RbNpF6 (R-3)
functional: DFT-HSE06
calculated least direct gap: 3.54 eV